First-principles data

amorphous indium gallium zinc oxide with an atomic ratio of In:Ga:Zn = 1:4:1, Ga atom (bonded to 5 O; 2.83 Å from the defect) at an O vacancy holding one H (charge -1; as H on metal; the missing O was bonded to 1 In, 1 Ga and 1 Zn; nearest metals Zn at 2.2 Å, Ga at 2.2 Å, In at 2.5 Å, Ga at 2.8 Å and Zn at 3.1 Å) | LAK on r²SCAN geometries (remark: such values missed their lab check; a learned potential made the glass; it may ionize in a larger cell; metals trap two of the electrons, and in HSE06 such forms are almost never as stable as charge +1) | ⁷¹Ga quadrupole coupling C_Q (eQV_zz/h): -13.6 MHz
interstitial H in amorphous In-Si-O with an In/Si atomic ratio of 14/1, q = -1, hydroxyl site: O coordinated by In (2.21 Å), In (2.28 Å), In (2.44 Å), next O 2.2 Å away from H | DFT-r2SCAN (remark: a learned potential made the glass; this method's wavenumbers just missed their lab check) | harmonic O-H stretching frequency: 3709 cm-1 | d(O–H): 0.967 Å | Bader atomic charge of H: 0.56 e
interstitial V in amorphous WSi2, initially placed in the largest voids and relaxed, averaged over sites | RPBE on r²SCAN geometries (remark: not checked against measurements; a learned potential made the glass) | solution energy referenced to bulk V: -0.60 eV
substrate-free ZrO2 film 6 cation layers thick, cut parallel to the (101) plane of the tetragonal P42/nmc crystal, orientation indexed to a 3.6 × 3.6 × 5.2 Å cell, each surface covered with 2 H2O, 2 substitutional Al at Zr sites with 1 vacant O site in each 45 Å² lateral cell, dopants in the middle of the slab | r²SCAN+rVV10 (remark: not checked against measurements; the doped film is only metastable) | mean CN_eff(Al): 4.75 | mean aluminum bond length ⟨d⟩: 1.878 Å | average Bader effective charge of Al: 2.51 e | Al–Al NN distance: 3.25 Å | minimum distance between Al and the oxygen vacancy: 2.42 Å | avg. bond-vector change (far from dopants): 0.14 Å
magnesium zinc oxide MgZnO2 (#26), C_i defect, alloy with ordered site occupancies | r²SCAN with HSE06 band edges (remark: a lower state may be missing; a charge may not be stable; a further charge may be stable) | maximum stable charge state: 4 e
magnesium cadmium telluride Mg3CdTe4 (#215), Ta_Mg defect, ordered structure, atoms exchanged with the bulk elements | DFT-HSE06 (remark: a hybrid suits this metal reservoir poorly; not checked against measurements) | formation energy (charge -1, Fermi level at VBM): 6.99 eV
an N dangling bond (backed by two Si) with Se in place of the N near the interface of Si3N4 on the polar faces of Al0.25Ga0.75N, 3.3 Å into the amorphous Si3N4 from interface 1, the metal face, (0001), of Al0.25Ga0.75N against Si3N4 | HISS (remark: one site in one model; a metastable level in HSE06; the carrier is trapped on other atoms nearby; the same calculation in HSE06 missed its lab check) | energy of the +1/0 transition level relative to the valence-band edge of Al0.25Ga0.75N: 1.16 eV
H/Si(110) at a coverage of one H on every top-layer Si atom, etch step (*Si)(*SiH)2SiBr + H2O(g) → (*Si)(*SiH)SiBr(OH) + *SiH2 (H2O breaking the Si-Si chain bond), 1.25 nm² supercell | RPBE//r²SCAN+rVV10 (remark: r2SCAN+rVV10 missed its lab check on barriers) | E_act (adsorbed reactants → TS): 2.64 eV | E_TS (relative to separated reactants): 2.64 eV | backward activation energy E_a,b: 1.37 eV
amorphous indium gallium zinc oxide with an atomic ratio of In:Ga:Zn = 2:1:3, 12 non-hydroxyl O atoms (those within 4 Å of the defect) at interstitial H (charge +1; as a hydroxyl; nearest metals Zn at 2.4 Å, In at 2.7 Å, In at 2.7 Å, Zn at 2.9 Å and Zn at 3.0 Å) | DFT-r2SCAN (remark: not checked against measurements; a learned potential made the glass; without the cell's charged background, about 0.2 eV higher per unit of positive charge) | mean O 1s ΔBE (initial state, same atoms, defective minus defect-free): 0.22 eV
amorphous In-Zn oxide (In:Zn = 1:2), O atom (bonded to 1 In and 3 Zn; 2.77 Å from the defect) at interstitial H (charge -1; as H on metal; nearest metals In at 1.9 Å, In at 2.0 Å, Zn at 2.8 Å, In at 2.9 Å and Zn at 3.1 Å) | DFT-r2SCAN (remark: such values missed their lab check; a learned potential made the glass; usually not the lowest form at this charge) | C_Q(¹⁷O): -2.07 MHz | electric field gradient asymmetry parameter: 0.84
adsorbed H atom on ZrSi2(021) with Si termination, axes c < a < b, the most weakly bound atom of an adsorbed layer of 9.8 H atoms/nm² (6 per cell), with the others left on the surface, most stable site | rev-vdW-DF2 | ν_min(H) (lowest of 3 modes, fixed host): 463 cm-1 | frequency ν of the second stiffest of the three localized H modes with the host held fixed: 606 cm-1 | highest of the three vibrational frequencies of H (host atoms fixed): 1993 cm-1
Si dangling bond (backed by three C) with added Cl near the interface of nitrided SiO2 on the polar faces of 4H-SiC, depth 0.7 Å into 4H-SiC measured from interface 1, the (0001) Si face of 4H-SiC facing nitrided SiO2 | HISS (remark: one site in one model; the site was built around H, so may be tight; a lower structure may be missing; not checked against measurements) | binding energy of Cl relative to a free Cl atom (positive if bound), charge state 0 before and after binding: 4.23 eV | E_b(Cl) (free-atom reference, E_F = E_V of 4H-SiC, positive if bound): 2.41 eV | binding energy with respect to free atomic chlorine for a mid-gap Fermi level in 4H-SiC (positive means favourable): 4.23 eV | Cl binding energy relative to the gas-phase atom (positive when bound, electron chemical potential at the 4H-SiC CBM): 3.86 eV